First-principles data

* a-InGaZnO (In:Ga:Zn = 4:2:3), O atom (bonded to 2 In and 1 Zn; to 2 In and 2 Zn without the defect; 2.23 Å from the defect) at interstitial H (charge -1; as a hydroxyl; nearest metals Zn at 2.3 Å, Zn at 2.3 Å, Zn at 2.5 Å, In at 2.7 Å and In at 3.1 Å): DFT (r2SCAN) (remark: such values missed their lab check; a learned potential made the glass; it may ionize in a larger cell; metals trap two of the electrons, and in HSE06 such forms are almost never as stable as charge +1) C_Q (e²qQ/h) of ¹⁷O 4.52 MHz, EFG asymmetry parameter η 0.70